Compound & Method & Remark & Thermochemical threshold energy at 0 K [eV] \\
\hline
gas-phase dipolar dissociation GaCl₂(NSi₂H₆) + e⁻ → GaCl₂⁻ + NSi₂H₆⁺ (rearranged) + e⁻ & PBE0-D3(BJ)//ωB97X-D3(BJ) & not checked against measurements & 6.64 \\
gas-phase dissociative electron attachment e⁻ + InHMeCl → InHCl + CH3⁻ & B2GP-PLYP-D3(BJ)//ωB97X-D3(BJ) & not checked against measurements & 2.68 \\